Relaxed structures from a DFT study of the etch step (*N)2(*NH)SiBr + H2O(g) → (*N)2(*NH)Si(OH) + HBr(g) (H2O replacing Br) on β-Si3N4(0001) with 6.0 NH2 and 6.0 NH per nm²

They can include metastable forms, forms that only their symmetry keeps from distorting, and reference structures, such as a clean host or a free molecule. Many lattices were held, and may come from another functional. Learned potentials proposed many of the starting structures, and made any amorphous part.

A slab (1 Br, 45 H, 68 N, 1 O and 45 Si atoms), relaxed in r2SCAN+rVV10 with the first 60 atoms held:
160
Lattice="13.1581 0 0 -6.5791 11.3953 0 0 0 25" pbc="T T F"
H 10.907 0.976 6
H 6.859 1.361 6
H 1.971 1.461 6
H 4.328 4.775 6
H 0.28 5.159 6
H 8.55 5.26 6
H -2.251 8.573 6
H 6.859 8.958 6
H 1.971 9.058 6
H 4.546 1.866 6.36
H -0.657 2.727 6.36
H 9.269 3.005 6.359
H -2.033 5.664 6.36
H 5.922 6.525 6.36
H 2.689 6.803 6.359
H 4.546 9.463 6.36
H -0.657 10.323 6.36
H -3.89 10.602 6.359
N 8.772 0 7.197
Si 10.487 0.212 7.197
Si 7.731 1.379 7.197
Si 1.52 2.207 7.197
N -0.203 2.392 7.197
N 4.609 2.426 7.197
N 8.752 2.779 7.197
N 2.193 3.798 7.197
Si 3.908 4.011 7.197
Si 1.152 5.177 7.197
Si 8.099 6.006 7.197
N -1.97 6.225 7.197
N 6.376 6.191 7.197
N 2.173 6.577 7.197
N -4.386 7.597 7.197
Si -2.672 7.809 7.197
Si 7.731 8.975 7.197
Si 1.52 9.804 7.197
N -0.203 9.989 7.197
N 4.609 10.023 7.197
N -4.406 10.375 7.197
N 4.386 0 8.649
N 10.985 1.02 8.649
N 1.97 1.372 8.649
N 6.783 1.406 8.649
Si 5.059 1.591 8.649
Si -1.152 2.42 8.649
Si 9.251 3.586 8.649
N -2.193 3.799 8.649
N 4.406 4.818 8.649
N 0.203 5.205 8.649
N 8.549 5.171 8.649
Si -1.52 5.389 8.649
Si 5.427 6.218 8.649
Si 2.672 7.384 8.649
N 4.386 7.597 8.649
N -2.173 8.617 8.649
N 1.97 8.969 8.649
N 6.782 9.003 8.649
Si 5.059 9.188 8.649
Si -1.152 10.017 8.649
Si -3.908 11.183 8.649
N 8.772 0.001 10.123
Si 10.491 0.197 10.1
Si 7.737 1.39 10.108
Si 1.507 2.214 10.084
N -0.216 2.387 10.095
N 4.614 2.411 10.101
N 8.758 2.794 10.091
N 2.193 3.8 10.134
Si 3.918 4 10.104
Si 1.161 5.196 10.101
Si 8.084 6.01 10.1
N -1.959 6.215 10.089
N 6.357 6.188 10.095
N 2.183 6.594 10.098
N -4.388 7.599 10.118
Si -2.668 7.799 10.106
Si 7.735 8.985 10.102
Si 1.506 9.807 10.102
N -0.22 9.987 10.098
N 4.619 10.01 10.095
N -4.404 10.393 10.097
N 1.962 1.38 11.547
Si -1.181 2.405 11.545
Si 9.243 3.613 11.546
N 8.535 5.186 11.55
Si -1.505 5.384 11.544
N 10.992 0.997 11.553
N 6.801 1.417 11.566
Si 5.086 1.579 11.559
N -2.192 3.799 11.629
N 4.402 4.805 11.561
N 0.219 5.219 11.556
Si 5.418 6.209 11.56
Si 2.671 7.412 11.557
N -2.179 8.594 11.563
N 1.952 8.98 11.557
N 6.799 9.02 11.557
Si 5.08 9.191 11.561
Si -1.169 9.992 11.556
Si -3.901 11.186 11.555
N -2.19 11.391 11.639
N 4.39 7.602 11.65
Si 1.512 2.281 12.913
N -0.168 2.441 12.936
N 4.529 2.441 12.928
N 8.754 2.748 12.922
N -2.01 6.236 12.923
N 6.423 6.212 12.942
N 2.178 6.539 12.943
N -0.16 10.008 12.934
N 4.57 10.06 12.94
N -4.418 10.345 12.941
Si 10.466 0.23 13.021
Si 7.74 1.386 13.044
Si 3.909 4.026 13.028
Si 1.137 5.194 13.022
Si 8.124 6.015 13.021
Si -2.676 7.802 13.045
Si 7.726 8.968 13.025
Si 1.533 9.814 13.023
N 8.765 0.002 13.153
N 2.191 3.816 13.184
N -4.386 7.609 13.155
H 9.482 2.748 13.636
H -0.501 3.15 13.592
H -2.42 5.607 13.615
H 2.928 6.502 13.634
H 6.094 6.9 13.622
H 4.171 9.427 13.635
H -0.631 10.426 13.73
H -3.799 10.483 13.736
H 4.552 1.882 13.778
N 10.882 1.141 14.422
O 1.795 1.391 14.405
N 4.35 4.9 14.442
N 0.146 5.1 14.435
N 8.699 5.203 14.425
N 6.733 8.885 14.432
N 2.087 8.998 14.437
N 6.94 1.548 14.545
N -2.137 8.424 14.542
H 11.853 1.307 14.636
H 8.383 4.269 14.642
H 5.323 5.152 14.551
H -0.559 5.818 14.554
H 1.774 8.051 14.602
H -1.141 8.575 14.635
H 6.088 9.648 14.589
H 6.394 2.388 14.683
H 2.709 0.944 14.844
H 6.468 0.785 15.011
H -2.625 9.157 15.041
H 1.373 1.847 15.146
H 10.331 0.946 15.248
H 3.954 4.558 15.308
H 0.669 4.971 15.293
H 8.8 5.778 15.251
H 7.241 8.658 15.279
H 2.066 9.552 15.284
Br 4.019 0.24 15.867

A slab (1 Br, 45 H, 68 N, 1 O and 45 Si atoms), relaxed in r2SCAN+rVV10 with the first 60 atoms held:
160
Lattice="13.1581 0 0 -6.5791 11.3953 0 0 0 25" pbc="T T F"
H 10.907 0.976 6
H 6.859 1.361 6
H 1.971 1.461 6
H 4.328 4.775 6
H 0.28 5.159 6
H 8.55 5.26 6
H -2.251 8.573 6
H 6.859 8.958 6
H 1.971 9.058 6
H 4.546 1.866 6.36
H -0.657 2.727 6.36
H 9.269 3.005 6.359
H -2.033 5.664 6.36
H 5.922 6.525 6.36
H 2.689 6.803 6.359
H 4.546 9.463 6.36
H -0.657 10.323 6.36
H -3.89 10.602 6.359
N 8.772 0 7.197
Si 10.487 0.212 7.197
Si 7.731 1.379 7.197
Si 1.52 2.207 7.197
N -0.203 2.392 7.197
N 4.609 2.426 7.197
N 8.752 2.779 7.197
N 2.193 3.798 7.197
Si 3.908 4.011 7.197
Si 1.152 5.177 7.197
Si 8.099 6.006 7.197
N -1.97 6.225 7.197
N 6.376 6.191 7.197
N 2.173 6.577 7.197
N -4.386 7.597 7.197
Si -2.672 7.809 7.197
Si 7.731 8.975 7.197
Si 1.52 9.804 7.197
N -0.203 9.989 7.197
N 4.609 10.023 7.197
N -4.406 10.375 7.197
N 4.386 0 8.649
N 10.985 1.02 8.649
N 1.97 1.372 8.649
N 6.783 1.406 8.649
Si 5.059 1.591 8.649
Si -1.152 2.42 8.649
Si 9.251 3.586 8.649
N -2.193 3.799 8.649
N 4.406 4.818 8.649
N 0.203 5.205 8.649
N 8.549 5.171 8.649
Si -1.52 5.389 8.649
Si 5.427 6.218 8.649
Si 2.672 7.384 8.649
N 4.386 7.597 8.649
N -2.173 8.617 8.649
N 1.97 8.969 8.649
N 6.782 9.003 8.649
Si 5.059 9.188 8.649
Si -1.152 10.017 8.649
Si -3.908 11.183 8.649
N 8.772 0 10.13
Si 10.493 0.199 10.102
Si 7.74 1.39 10.101
Si 1.507 2.212 10.093
N -0.218 2.389 10.097
N 4.616 2.414 10.094
N 8.761 2.793 10.095
N 2.192 3.801 10.132
Si 3.914 4.001 10.101
Si 1.157 5.192 10.102
Si 8.086 6.007 10.102
N -1.96 6.211 10.094
N 6.36 6.187 10.094
N 2.18 6.592 10.095
N -4.386 7.597 10.125
Si -2.665 7.798 10.103
Si 7.737 8.986 10.101
Si 1.505 9.805 10.102
N -0.22 9.991 10.095
N 4.616 10.01 10.092
N -4.401 10.391 10.096
N 1.965 1.382 11.547
Si 5.077 1.583 11.549
N 6.792 9.013 11.548
N 10.988 1.002 11.557
N 6.795 1.417 11.553
Si -1.166 2.404 11.558
Si 9.247 3.605 11.557
N 4.409 4.802 11.555
N 0.216 5.216 11.558
N 8.536 5.178 11.555
Si -1.506 5.39 11.56
Si 5.42 6.208 11.557
Si 2.668 7.404 11.554
N 4.386 7.596 11.644
N -2.173 8.603 11.553
N 1.952 8.974 11.555
Si 5.075 9.184 11.553
Si -1.166 10.002 11.557
Si -3.914 11.191 11.561
N 4.384 0 11.653
N -2.189 3.798 11.654
N -0.152 2.401 12.945
N 4.568 2.461 12.927
N 8.751 2.727 12.936
N 6.422 6.213 12.939
N -2.013 6.264 12.937
N 2.174 6.527 12.936
N -0.156 10.013 12.934
N 4.555 10.048 12.929
N -4.442 10.347 12.944
Si 10.474 0.225 13.021
Si 7.724 1.364 13.017
Si 1.534 2.228 12.974
Si 3.902 4.033 13.019
Si 1.14 5.173 13.021
Si 8.12 6.015 13.019
Si -2.686 7.837 13.026
Si 7.71 8.966 13.021
Si 1.536 9.805 13.02
N 8.769 0.001 13.182
N 2.194 3.803 13.185
N -4.39 7.608 13.17
H 9.505 2.685 13.623
H -0.491 3.078 13.632
H -2.432 5.633 13.623
H 2.926 6.496 13.624
H 6.097 6.911 13.613
H 4.155 9.413 13.621
H -0.518 10.656 13.637
H 4.314 1.82 13.672
H -3.734 10.364 13.677
N 10.916 1.124 14.429
N 6.728 1.315 14.433
O 2.044 1.427 14.373
N 4.341 4.918 14.429
N 0.14 5.092 14.424
N 8.691 5.188 14.423
N -2.252 8.732 14.426
N 6.688 8.855 14.408
N 2.095 8.975 14.426
H 6.046 9.626 14.538
H 11.901 1.287 14.587
H 6.162 2.132 14.621
H 8.381 4.239 14.574
H 5.311 5.164 14.566
H -0.542 5.827 14.554
H 1.769 8.03 14.575
H -1.284 8.926 14.629
H 2.311 2.102 15.01
H 10.464 0.807 15.278
H 7.229 1.035 15.267
H 3.878 4.673 15.293
H 0.619 4.873 15.288
H 8.66 5.733 15.275
H -2.806 8.606 15.261
H 7.213 8.712 15.263
H 2.064 9.516 15.28
H 1.848 0.216 15.461
Br -4.676 10.873 16.746

A slab (1 Br, 45 H, 68 N, 1 O and 45 Si atoms), relaxed in r2SCAN+rVV10 with the first 60 atoms held:
160
Lattice="13.1581 0 0 -6.5791 11.3953 0 0 0 25" pbc="T T F"
H 10.907 0.976 6
H 6.859 1.361 6
H 1.971 1.461 6
H 4.328 4.775 6
H 0.28 5.159 6
H 8.55 5.26 6
H -2.251 8.573 6
H 6.859 8.958 6
H 1.971 9.058 6
H 4.546 1.866 6.36
H -0.657 2.727 6.36
H 9.269 3.005 6.359
H -2.033 5.664 6.36
H 5.922 6.525 6.36
H 2.689 6.803 6.359
H 4.546 9.463 6.36
H -0.657 10.323 6.36
H -3.89 10.602 6.359
N 8.772 0 7.197
Si 10.487 0.212 7.197
Si 7.731 1.379 7.197
Si 1.52 2.207 7.197
N -0.203 2.392 7.197
N 4.609 2.426 7.197
N 8.752 2.779 7.197
N 2.193 3.798 7.197
Si 3.908 4.011 7.197
Si 1.152 5.177 7.197
Si 8.099 6.006 7.197
N -1.97 6.225 7.197
N 6.376 6.191 7.197
N 2.173 6.577 7.197
N -4.386 7.597 7.197
Si -2.672 7.809 7.197
Si 7.731 8.975 7.197
Si 1.52 9.804 7.197
N -0.203 9.989 7.197
N 4.609 10.023 7.197
N -4.406 10.375 7.197
N 4.386 0 8.649
N 10.985 1.02 8.649
N 1.97 1.372 8.649
N 6.783 1.406 8.649
Si 5.059 1.591 8.649
Si -1.152 2.42 8.649
Si 9.251 3.586 8.649
N -2.193 3.799 8.649
N 4.406 4.818 8.649
N 0.203 5.205 8.649
N 8.549 5.171 8.649
Si -1.52 5.389 8.649
Si 5.427 6.218 8.649
Si 2.672 7.384 8.649
N 4.386 7.597 8.649
N -2.173 8.617 8.649
N 1.97 8.969 8.649
N 6.782 9.003 8.649
Si 5.059 9.188 8.649
Si -1.152 10.017 8.649
Si -3.908 11.183 8.649
N 8.772 0 10.131
Si 10.493 0.199 10.101
Si 7.74 1.391 10.101
Si 1.507 2.212 10.093
N -0.218 2.39 10.097
N 4.616 2.414 10.094
N 8.761 2.793 10.096
N 2.192 3.801 10.132
Si 3.914 4.001 10.101
Si 1.157 5.192 10.102
Si 8.086 6.007 10.102
N -1.961 6.211 10.094
N 6.36 6.186 10.094
N 2.18 6.591 10.095
N -4.386 7.597 10.125
Si -2.665 7.798 10.103
Si 7.737 8.985 10.101
Si 1.504 9.805 10.101
N -0.22 9.991 10.095
N 4.615 10.01 10.092
N -4.401 10.391 10.095
N 1.965 1.382 11.547
Si 5.077 1.583 11.549
N 6.792 9.014 11.549
N 10.988 1.002 11.557
N 6.796 1.418 11.554
Si -1.167 2.405 11.558
Si 9.246 3.605 11.558
N 4.409 4.802 11.556
N 0.215 5.215 11.557
N 8.535 5.178 11.556
Si -1.507 5.39 11.559
Si 5.42 6.208 11.558
Si 2.669 7.403 11.554
N 4.386 7.596 11.645
N -2.173 8.602 11.553
N 1.952 8.974 11.554
Si 5.075 9.184 11.553
Si -1.166 10.002 11.557
Si -3.914 11.191 11.559
N 4.384 0 11.651
N -2.19 3.799 11.654
N -0.154 2.403 12.944
N 4.565 2.459 12.927
N 8.75 2.727 12.937
N 6.422 6.214 12.941
N -2.012 6.264 12.937
N 2.174 6.526 12.936
N -0.155 10.014 12.933
N 4.555 10.048 12.93
N -4.439 10.347 12.942
Si 10.475 0.225 13.021
Si 7.724 1.363 13.018
Si 1.532 2.227 12.973
Si 3.901 4.031 13.018
Si 1.139 5.172 13.021
Si 8.12 6.017 13.02
Si -2.685 7.837 13.028
Si 7.711 8.968 13.021
Si 1.537 9.806 13.019
N 8.769 0 13.183
N 2.193 3.802 13.184
N -4.39 7.609 13.17
H 9.505 2.685 13.624
H -0.491 3.081 13.63
H -2.429 5.634 13.624
H 2.925 6.494 13.625
H 6.096 6.913 13.614
H 4.155 9.413 13.622
H -0.514 10.661 13.634
H 4.302 1.816 13.667
H -3.729 10.363 13.672
N 10.917 1.124 14.429
N 6.726 1.308 14.432
O 2.04 1.428 14.374
N 4.341 4.914 14.431
N 0.14 5.091 14.424
N 8.691 5.19 14.423
N -2.249 8.728 14.426
N 6.692 8.861 14.411
N 2.094 8.974 14.426
H 6.052 9.634 14.541
H 11.903 1.293 14.579
H 6.144 2.114 14.615
H 8.382 4.241 14.577
H 5.314 5.157 14.561
H -0.54 5.828 14.556
H 1.764 8.03 14.575
H -1.284 8.936 14.629
H 2.295 2.106 15.011
H 10.473 0.803 15.28
H 7.221 1.031 15.27
H 3.894 4.647 15.296
H 0.622 4.871 15.286
H 8.664 5.737 15.275
H -2.815 8.64 15.257
H 7.22 8.72 15.265
H 2.064 9.517 15.279
H 1.91 0.203 15.449
Br -4.565 10.839 16.721

A slab (1 Br, 45 H, 68 N, 1 O and 45 Si atoms), relaxed in r2SCAN+rVV10 with the first 60 atoms held:
160
Lattice="13.1581 0 0 -6.5791 11.3953 0 0 0 25" pbc="T T F"
H 10.907 0.976 6
H 6.859 1.361 6
H 1.971 1.461 6
H 4.328 4.775 6
H 0.28 5.159 6
H 8.55 5.26 6
H -2.251 8.573 6
H 6.859 8.958 6
H 1.971 9.058 6
H 4.546 1.866 6.36
H -0.657 2.727 6.36
H 9.269 3.005 6.359
H -2.033 5.664 6.36
H 5.922 6.525 6.36
H 2.689 6.803 6.359
H 4.546 9.463 6.36
H -0.657 10.323 6.36
H -3.89 10.602 6.359
N 8.772 0 7.197
Si 10.487 0.212 7.197
Si 7.731 1.379 7.197
Si 1.52 2.207 7.197
N -0.203 2.392 7.197
N 4.609 2.426 7.197
N 8.752 2.779 7.197
N 2.193 3.798 7.197
Si 3.908 4.011 7.197
Si 1.152 5.177 7.197
Si 8.099 6.006 7.197
N -1.97 6.225 7.197
N 6.376 6.191 7.197
N 2.173 6.577 7.197
N -4.386 7.597 7.197
Si -2.672 7.809 7.197
Si 7.731 8.975 7.197
Si 1.52 9.804 7.197
N -0.203 9.989 7.197
N 4.609 10.023 7.197
N -4.406 10.375 7.197
N 4.386 0 8.649
N 10.985 1.02 8.649
N 1.97 1.372 8.649
N 6.783 1.406 8.649
Si 5.059 1.591 8.649
Si -1.152 2.42 8.649
Si 9.251 3.586 8.649
N -2.193 3.799 8.649
N 4.406 4.818 8.649
N 0.203 5.205 8.649
N 8.549 5.171 8.649
Si -1.52 5.389 8.649
Si 5.427 6.218 8.649
Si 2.672 7.384 8.649
N 4.386 7.597 8.649
N -2.173 8.617 8.649
N 1.97 8.969 8.649
N 6.782 9.003 8.649
Si 5.059 9.188 8.649
Si -1.152 10.017 8.649
Si -3.908 11.183 8.649
N 8.77 -0.001 10.12
Si 10.49 0.198 10.104
Si 7.739 1.388 10.101
Si 1.508 2.211 10.098
N -0.218 2.387 10.101
N 4.616 2.412 10.097
N 8.759 2.792 10.097
N 2.191 3.8 10.127
Si 3.914 3.999 10.1
Si 1.158 5.192 10.099
Si 8.087 6.009 10.101
N -1.962 6.21 10.095
N 6.362 6.186 10.092
N 2.179 6.591 10.094
N -4.383 7.599 10.124
Si -2.663 7.798 10.102
Si 7.739 8.986 10.1
Si 1.504 9.806 10.1
N -0.22 9.99 10.094
N 4.619 10.011 10.091
N -4.403 10.396 10.095
Si 2.671 7.409 11.55
N 6.797 9 11.548
Si 5.08 9.178 11.547
N 10.976 0.996 11.561
N 1.97 1.388 11.567
N 6.8 1.418 11.556
Si 5.082 1.585 11.555
Si -1.18 2.394 11.553
Si 9.243 3.609 11.553
N 4.409 4.801 11.553
N 0.211 5.22 11.555
N 8.534 5.183 11.555
Si -1.511 5.386 11.557
Si 5.418 6.206 11.552
N 4.388 7.593 11.635
N -2.165 8.597 11.556
N 1.952 8.976 11.551
Si -1.16 10.001 11.559
Si -3.909 11.192 11.559
N 4.389 0 11.651
N 10.964 3.796 11.65
N -0.161 2.412 12.931
N 4.568 2.461 12.932
N 8.741 2.738 12.936
N 6.414 6.207 12.938
N -2.009 6.253 12.943
N 2.18 6.534 12.931
N -0.151 10.007 12.939
N 4.574 10.034 12.925
N -4.421 10.319 12.92
Si 10.486 0.201 13.043
Si 7.731 1.362 13.02
Si 1.518 2.255 12.983
Si 3.906 4.033 13.019
Si 1.147 5.181 13.002
Si 8.109 6.01 13.023
Si -2.685 7.829 13.023
Si 7.717 8.958 13.019
Si 1.546 9.81 13.019
N 8.774 0.006 13.153
N 2.193 3.816 13.151
N 8.771 7.596 13.174
H -2.422 5.622 13.63
H 2.93 6.498 13.622
H 6.079 6.889 13.621
H 4.199 9.403 13.631
H -0.504 10.664 13.635
H 4.337 1.841 13.702
H -0.605 2.841 13.736
H 9.378 2.897 13.709
H -3.752 10.376 13.684
N 6.749 1.303 14.442
N 4.32 4.914 14.442
N 8.659 5.198 14.435
N -2.239 8.716 14.431
N 6.721 8.871 14.426
N 2.118 9.001 14.426
N 11.042 0.832 14.535
N 0.188 5.216 14.469
H -0.374 6.063 14.521
H 12.053 0.834 14.615
H 5.295 5.142 14.584
H 1.81 8.065 14.636
H -1.264 8.924 14.591
H 6.084 9.638 14.597
H 6.169 2.103 14.654
H 8.309 4.286 14.684
H 10.719 1.726 14.886
Br 1.996 1.308 15.013
H -1.122 4.188 15.185
H 7.242 0.986 15.267
H 3.895 4.553 15.287
H 0.813 5.183 15.272
H 8.828 5.765 15.253
H -2.718 8.461 15.284
H 7.232 8.64 15.269
H 2.239 9.572 15.252
O -1.822 3.64 15.626
H -1.357 3.203 16.347

A slab (1 Br, 45 H, 68 N, 1 O and 45 Si atoms), relaxed in r2SCAN+rVV10 with the first 60 atoms held:
160
Lattice="13.1581 0 0 -6.5791 11.3953 0 0 0 25" pbc="T T F"
H 10.907 0.976 6
H 6.859 1.361 6
H 1.971 1.461 6
H 4.328 4.775 6
H 0.28 5.159 6
H 8.55 5.26 6
H -2.251 8.573 6
H 6.859 8.958 6
H 1.971 9.058 6
H 4.546 1.866 6.36
H -0.657 2.727 6.36
H 9.269 3.005 6.359
H -2.033 5.664 6.36
H 5.922 6.525 6.36
H 2.689 6.803 6.359
H 4.546 9.463 6.36
H -0.657 10.323 6.36
H -3.89 10.602 6.359
N 8.772 0 7.197
Si 10.487 0.212 7.197
Si 7.731 1.379 7.197
Si 1.52 2.207 7.197
N -0.203 2.392 7.197
N 4.609 2.426 7.197
N 8.752 2.779 7.197
N 2.193 3.798 7.197
Si 3.908 4.011 7.197
Si 1.152 5.177 7.197
Si 8.099 6.006 7.197
N -1.97 6.225 7.197
N 6.376 6.191 7.197
N 2.173 6.577 7.197
N -4.386 7.597 7.197
Si -2.672 7.809 7.197
Si 7.731 8.975 7.197
Si 1.52 9.804 7.197
N -0.203 9.989 7.197
N 4.609 10.023 7.197
N -4.406 10.375 7.197
N 4.386 0 8.649
N 10.985 1.02 8.649
N 1.97 1.372 8.649
N 6.783 1.406 8.649
Si 5.059 1.591 8.649
Si -1.152 2.42 8.649
Si 9.251 3.586 8.649
N -2.193 3.799 8.649
N 4.406 4.818 8.649
N 0.203 5.205 8.649
N 8.549 5.171 8.649
Si -1.52 5.389 8.649
Si 5.427 6.218 8.649
Si 2.672 7.384 8.649
N 4.386 7.597 8.649
N -2.173 8.617 8.649
N 1.97 8.969 8.649
N 6.782 9.003 8.649
Si 5.059 9.188 8.649
Si -1.152 10.017 8.649
Si -3.908 11.183 8.649
N 8.77 0.001 10.13
Si 10.49 0.197 10.097
Si 7.738 1.391 10.102
Si 1.509 2.212 10.097
N -0.218 2.385 10.1
N 4.614 2.412 10.096
N 8.761 2.792 10.096
N 2.191 3.799 10.123
Si 3.912 4 10.101
Si 1.156 5.192 10.106
Si 8.085 6.006 10.102
N -1.962 6.21 10.094
N 6.36 6.185 10.094
N 2.18 6.591 10.09
N -4.385 7.596 10.128
Si -2.664 7.796 10.102
Si 7.738 8.985 10.101
Si 1.503 9.805 10.101
N -0.221 9.991 10.095
N 4.619 10.012 10.092
N -4.405 10.395 10.094
Si -1.176 2.407 11.549
Si 2.671 7.404 11.546
Si 5.078 9.175 11.547
N 4.383 0.003 11.649
N 10.982 1.001 11.557
N 1.956 1.38 11.568
N 6.796 1.419 11.559
Si 5.075 1.588 11.556
Si 9.245 3.607 11.555
N 4.406 4.799 11.554
N 0.219 5.22 11.56
N 8.529 5.174 11.556
Si -1.498 5.392 11.559
Si 5.416 6.2 11.557
N 4.389 7.592 11.634
N -2.173 8.601 11.553
N 1.955 8.978 11.553
N 6.793 9.007 11.55
Si -1.168 10.004 11.556
Si -3.913 11.189 11.56
N -2.193 3.8 11.651
N -0.173 2.404 12.943
N 4.558 2.465 12.931
N 8.757 2.718 12.933
N 6.417 6.2 12.941
N -2.027 6.259 12.928
N 2.176 6.541 12.921
N -0.16 10.014 12.934
N 4.553 10.034 12.924
N -4.419 10.313 12.921
Si 10.467 0.206 13.004
Si 7.722 1.361 13.023
Si 1.513 2.261 12.977
Si 3.89 4.038 13.023
Si 1.139 5.198 13.048
Si 8.113 6.004 13.023
Si -2.691 7.831 13.021
Si 7.715 8.956 13.019
Si 1.532 9.796 13.022
N 2.181 3.814 13.141
N 8.764 7.594 13.181
N 2.188 11.392 13.189
H -2.405 5.629 13.636
H 2.9 6.533 13.638
H 6.072 6.868 13.632
H 4.146 9.398 13.611
H -0.518 10.661 13.636
H 4.33 1.846 13.702
H 9.474 2.744 13.654
H -0.576 2.957 13.694
H -3.741 10.359 13.678
N 6.733 1.315 14.439
N 4.298 4.915 14.441
N 8.677 5.17 14.429
N -2.243 8.719 14.43
N 6.711 8.876 14.423
N 2.086 8.97 14.433
N 11 1.019 14.463
N 0.282 5.31 14.511
H -0.448 6.009 14.546
H 12.01 0.93 14.554
H 6.145 2.113 14.633
H 8.315 4.244 14.606
H 5.264 5.123 14.645
H 1.76 8.024 14.589
H -1.259 8.891 14.585
H 6.062 9.639 14.562
Br 1.98 1.293 15.014
H 0.024 4.518 15.089
H 10.57 0.562 15.264
H 7.22 1.018 15.276
H 3.76 4.688 15.266
H 8.684 5.726 15.274
H -2.699 8.417 15.281
H 7.224 8.685 15.275
H 2.035 9.515 15.284
H 11.573 2.571 15.61
O -0.971 3.101 16.15
H -0.198 2.532 16.253

A slab (1 Br, 45 H, 68 N, 1 O and 45 Si atoms), relaxed in r2SCAN+rVV10 with the first 60 atoms held:
160
Lattice="13.1581 0 0 -6.5791 11.3953 0 0 0 25" pbc="T T F"
H 10.907 0.976 6
H 6.859 1.361 6
H 1.971 1.461 6
H 4.328 4.775 6
H 0.28 5.159 6
H 8.55 5.26 6
H -2.251 8.573 6
H 6.859 8.958 6
H 1.971 9.058 6
H 4.546 1.866 6.36
H -0.657 2.727 6.36
H 9.269 3.005 6.359
H -2.033 5.664 6.36
H 5.922 6.525 6.36
H 2.689 6.803 6.359
H 4.546 9.463 6.36
H -0.657 10.323 6.36
H -3.89 10.602 6.359
N 8.772 0 7.197
Si 10.487 0.212 7.197
Si 7.731 1.379 7.197
Si 1.52 2.207 7.197
N -0.203 2.392 7.197
N 4.609 2.426 7.197
N 8.752 2.779 7.197
N 2.193 3.798 7.197
Si 3.908 4.011 7.197
Si 1.152 5.177 7.197
Si 8.099 6.006 7.197
N -1.97 6.225 7.197
N 6.376 6.191 7.197
N 2.173 6.577 7.197
N -4.386 7.597 7.197
Si -2.672 7.809 7.197
Si 7.731 8.975 7.197
Si 1.52 9.804 7.197
N -0.203 9.989 7.197
N 4.609 10.023 7.197
N -4.406 10.375 7.197
N 4.386 0 8.649
N 10.985 1.02 8.649
N 1.97 1.372 8.649
N 6.783 1.406 8.649
Si 5.059 1.591 8.649
Si -1.152 2.42 8.649
Si 9.251 3.586 8.649
N -2.193 3.799 8.649
N 4.406 4.818 8.649
N 0.203 5.205 8.649
N 8.549 5.171 8.649
Si -1.52 5.389 8.649
Si 5.427 6.218 8.649
Si 2.672 7.384 8.649
N 4.386 7.597 8.649
N -2.173 8.617 8.649
N 1.97 8.969 8.649
N 6.782 9.003 8.649
Si 5.059 9.188 8.649
Si -1.152 10.017 8.649
Si -3.908 11.183 8.649
Si 10.492 0.198 10.102
Si 7.74 1.388 10.1
Si 1.508 2.211 10.098
N -0.218 2.388 10.1
N 4.612 2.414 10.094
N 8.759 2.791 10.092
N 2.191 3.801 10.13
Si 3.914 4.002 10.101
Si 1.158 5.192 10.101
Si 8.086 6.007 10.102
N -1.963 6.21 10.094
N 6.362 6.188 10.093
N 2.181 6.591 10.094
N -4.384 7.597 10.127
Si -2.665 7.797 10.102
Si 7.737 8.985 10.102
Si 1.505 9.805 10.101
N -0.22 9.988 10.094
N 4.62 10.011 10.094
N -4.405 10.394 10.093
N 2.193 11.394 10.126
N 6.793 1.413 11.55
Si 5.077 1.583 11.549
N 4.386 -0.001 11.647
N 10.984 0.999 11.557
N 1.964 1.382 11.566
Si -1.175 2.399 11.555
Si 9.24 3.6 11.555
N 4.41 4.806 11.553
N 0.21 5.221 11.558
N 8.531 5.175 11.555
Si -1.513 5.385 11.556
Si 5.421 6.21 11.557
Si 2.676 7.407 11.55
N 4.392 7.6 11.643
N -2.167 8.596 11.556
N 1.952 8.973 11.552
N 6.795 9.004 11.551
Si 5.08 9.188 11.557
Si -1.164 10.001 11.557
Si -3.91 11.188 11.557
N 10.963 3.795 11.651
N -0.161 2.408 12.942
N 4.568 2.462 12.924
N 8.742 2.726 12.933
N -2.018 6.249 12.94
N 6.419 6.209 12.944
N 2.189 6.53 12.931
N -0.157 10.008 12.936
N 4.571 10.056 12.934
N -4.414 10.311 12.917
Si 10.476 0.226 13.032
Si 7.722 1.358 13.013
Si 1.522 2.253 12.981
Si 3.906 4.033 13.016
Si 1.148 5.183 13.009
Si 8.116 6.002 13.024
Si -2.687 7.827 13.023
Si 7.719 8.956 13.019
Si 1.538 9.803 13.018
N 2.194 3.814 13.149
N 8.769 7.591 13.179
N 2.187 11.391 13.168
H 9.506 2.667 13.609
H -2.466 5.617 13.609
H 2.944 6.487 13.617
H 6.087 6.898 13.622
H 4.196 9.423 13.64
H -0.51 10.668 13.629
H 4.347 1.844 13.698
H -0.554 2.972 13.69
H -3.737 10.359 13.675
N 10.851 1.128 14.435
N 6.726 1.298 14.428
N 4.323 4.91 14.439
N 8.698 5.169 14.417
N -2.239 8.716 14.43
N 6.72 8.882 14.426
N 2.101 8.978 14.424
N 0.188 5.196 14.465
H -0.512 5.934 14.458
H 6.16 2.109 14.637
H 8.412 4.212 14.566
H 5.298 5.141 14.577
H 1.786 8.031 14.583
H -1.259 8.913 14.581
H 6.112 9.674 14.588
H 11.766 1.433 14.732
Br 2.071 1.286 14.992
H 10.253 0.99 15.237
H 7.213 0.984 15.258
H 3.902 4.552 15.287
H 0.796 5.325 15.271
H 8.716 5.696 15.279
H -2.701 8.436 15.284
H 7.234 8.656 15.268
H 2.096 9.524 15.275
H -0.512 3.776 15.606
O -0.69 3.027 16.209
H 0.16 2.572 16.254
